First-principles data

Compound & Space group & Case & Functional & Remark & Result \\
\hline
La2NbAsO8 & I-4m2 & - & r2SCAN & - & V/N 15.8 Å³ per atom \\
LaGa2Al4 & Cmmm & - & HSE06 & without LO-TO splitting & ω_max(Γ) 295 cm^-1 \\
Cd2SeTe & P4/mmm & - & LDA & - & V/N 23.7 Å³ per atom \\
SrCuBi & P6_3/mmc & - & MACE-MPA-0+D3(BJ) (machine-learned potential) & - & minimum optical phonon frequency ω_min at the Γ point (imaginary modes negative) 51.67 cm^-1 \\
Co2AlGa2 & P-3m1 & - & LDA & - & V/N 12.8 Å³ per atom \\
RbKAuSb & P21/m & on the lattice of RbKAuAs & rev-vdW-DF2 & - & theoretical band-gap energy 0.96 eV \\
ZrNb3CN3 & Amm2 & - & r2SCAN & - & electronic density of states near the Fermi level (within about 0.2 eV) 0.285 states/eV per atom \\
TeP2O6F2 & P-3 & (0001) plane strained biaxially by +0.5% & HSE06+D3 & without LO-TO splitting & ω_max(Γ) 1089 cm^-1 \\
In2AsSb & R3m & - & PBEsol & - & minimum optical phonon frequency ω_min at the Γ point (imaginary modes negative) 27.96 cm^-1 \\
NbCoNiAl & F-43m & uniaxial strain ∥ [111]: +2% & PBEsol+DMFT & - & largest long-lived d-shell local moment in the paramagnetic state 0.481 Bohr magnetons; largest instantaneous d-electron local moment 1.724 Bohr magnetons; m*/m_band 1.572 \\
Pd3IrGeSi3 & R3 & - & PBEsol & without LO-TO splitting & ω_max(Γ) 285 cm^-1 \\
SrRuTeO6 & P312 & - & PBEsol & - & shear modulus (VRH average) 44.58 GPa; Hill-averaged Young's modulus 116.5 GPa; C11 217.8 GPa; C12 113.8 GPa; C13 56.63 GPa; C33 105.6 GPa \\
HfCo2Au & P4/mmm & - & BEEF-vdW & - & minimum optical phonon frequency ω_min at the Γ point (imaginary modes negative) 104.0 cm^-1 \\
Ti2SiGe3 & P3m1 & - & optPBE-vdW & - & theoretical direct band gap 0.343 eV \\
AlIrZn2 & I-4m2 & - & r²SCAN+SOC & - & electronic density of states near the Fermi level (within about 0.2 eV) 0.287 states/eV per atom; mean Fermi speed 6.156 10⁵ m/s \\
HgHfF6 & R-3 & - & HSE06+BSE & - & E_b (lowest direct exciton) 3.152 eV; energy of the lowest optically active exciton 5.111 eV; BSE refractive index at 589 nm 1.532 \\